First-principles data

Within optB88-vdW, a neutral Si vacancy (site 4 of 7) in Ta2W2GeSi7 (Imm2) (24-atom cell, from the pure elements) (remark: doubtful: it includes the strain energy of another functional's geometry) is found to have a defect formation enthalpy ΔHf of 2.48 eV.